When Hf₃N₈Si₃ (space group P31c) is calculated with r2SCAN meta-GGA, the electron effective mass m* is 1.71 mₑ.
We ran r2SCAN+D3(BJ) on Hf2ZrTiO8 (space group C222) (+3.6% biaxial strain in the (001) plane) (remark: doubtful) and found that its electron effective mass m* is 1.07 mₑ.
We ran DFT-LDA on Al₂GaN₃ (space group C222) (at 5 GPa) and found that its electron effective mass m* is 0.37 mₑ.
When Au₃RbSe₂ (space group P3̄m1) (+3.6% biaxial strain in the (0001) plane, other dimensions held) is calculated with DFT (PBEsol), the electron effective mass m* is 0.30 mₑ.